| formula | symmetry | system | method | remark | result |
|---|---|---|---|---|---|
| ordered Ge₀.₇₅Si₀.₂₅(10-10) | P6₃mc, No. 186 | 6.9 Å film, hydrogen-capped | LDA | doubtful: it includes the strain energy of another functional's geometry | E_surf with the bulk solid and H₂ molecules as reference states 0.150 J m⁻² |
| NbWSe₂Te₂ | P-6m2, No. 187 | - | rev-vdW-DF2 | doubtful | N(E) within ~0.4 eV of E_F 0.513 states/eV per atom |
| Ru2Co3Si5 | P4/mmm | - | r2SCAN | - | N(E) within ~0.2 eV of E_F 0.437 states/eV per atom |
| B₆P₅N | Cm, No. 8 | neutral P vacancy (V_P) (site 3 of 3), 36-atom cell | r2SCAN | - | net μ_spin per cell 1 μB; max. atomic spin moment m_s 0.236 μB |
| RuRhAl2 | P4/mmm | (110) surface, 8.4 Å film | BLYP | - | work function 4.33 eV |
| V₂MnFe | P4/mmm, No. 123 | - | BLYP | - | N(E) within ~0.2 eV of E_F 0.940 states/eV per atom; ⟨v_F⟩ 2.610 10⁵ m/s; spin polarisation in the vicinity of the Fermi level 44.58 %; max. atomic spin moment m_s 0.776 μB |
| GeSiN₂O(0 0 1) | P2₁, No. 4 | 19.2 Å film | PBE | - | electron affinity (EA) 3.66 eV |
| WMo₃Te₆S₂ | Pm, No. 6 | - | r2SCAN | - | direction-averaged hole mass m_h (harmonic mean) 1.611 m₀ |
| Cd₂ZnS₂Se(0 1 0) | Imm2, No. 44 | 4.1 Å film | PBE | - | calculated E_g^dir 1.853 eV |
| MnBi₂Se₂Te₂ | P1, No. 1 | As atom occupying a Se lattice site (As_Se) (next to 3 Bi), 1 in 8 | SevenNet-0+D3(BJ) (machine-learned potential) | - | substitution energy E_sub 0.91 eV |
| YRuBi | F-43m | (110) surface, 7.1 Å film | PBE | - | work function 3.62 eV |
| ScGe₂NbO₈ | I-4, No. 82 | neutral Ge vacancy (V_Ge) (site 1 of 2), 24-atom cell | PBEsol | - | net μ_spin per cell 4 μB; max. atomic spin moment m_s 0.592 μB |
| Pt3Se4Te2 | C2/m | (010) surface, 3.9 Å film | PBEsol | - | E_surf 0.65 J m⁻² |
| MgNb2O5 | Cmcm | (001) surface, 9.8 Å film | MACE-MPA-0 (machine-learned potential) | - | E_surf 0.64 J m⁻² |
| Fe₂NiC | Cc, No. 9 | - | PET-OMat-S (machine-learned potential) | - | G_H 72.54 GPa; Hill-averaged Young's modulus 194.2 GPa; ω_max(Γ) of the simulation cell 634.0 cm-1; E_mix (ref. Ni₃C and Fe₃C, both R-3c) 29.04 meV per atom |
| CaLa₂SnO₆ | R-3, No. 148 | Bi atom occupying a Sn lattice site (Bi_Sn), 1 in 4 | PBE | - | calculated width of the largest electronic gap close to E_F 1.836 eV; calculated E_LUMO − E_HOMO 0.000 eV |